First-principles data

| compound | symmetry | method | result |
|---|---|---|---|
| AlCs6Sb3 | P21/m, no. 11 | r²SCAN+rVV10 | average Bader volume of Cs 40.1 Å³; average Bader volume of Al 15.8 Å³; average Bader volume of Sb 59.7 Å³ |
| Mo14VTi | Cmmm, no. 65 | r²SCAN | average Bader volume of Ti 9.8 Å³; average Bader volume of V 11.2 Å³; average Bader volume of Mo 16.2 Å³ |
| GST-124 (GeSb2Te4) | R3m, no. 160 | r²SCAN+rVV10 | average Bader volume of Ge 21.7 Å³; average Bader volume of Sb 25.7 Å³; average Bader volume of Te 36.2 Å³ |
| ordered Mg0.75Cd0.25CO3 | R32, no. 155 | r²SCAN | average Bader volume of Mg 4.7 Å³; average Bader volume of Cd 14.6 Å³; average Bader volume of C 2.8 Å³; average Bader volume of O 13.4 Å³ |
| Ca8Ga2Al | C2/m | r²SCAN | average Bader volume of Ca 19.0 Å³; average Bader volume of Ga 60.8 Å³; average Bader volume of Al 70.3 Å³ |
| C12H12Br2Cl2CuN2 | P-1, no. 2 | r²SCAN+rVV10 | average Bader volume of N 11.8 Å³; average Bader volume of H 6.5 Å³; average Bader volume of Cu 12.7 Å³; average Bader volume of C 9.8 Å³; average Bader volume of Br 39.1 Å³; average Bader volume of Cl 28.3 Å³ |
| SnFr2SeS2 | C2/m, no. 12 | r²SCAN+rVV10 | average Bader volume of Fr 44.7 Å³; average Bader volume of Sn 19.8 Å³; average Bader volume of Se 44.8 Å³; average Bader volume of S 37.4 Å³ |
| K5U2Cl12 | C2/m | r²SCAN+U | average Bader volume of K 21.7 Å³; average Bader volume of U 19.4 Å³; average Bader volume of Cl 32.0 Å³ |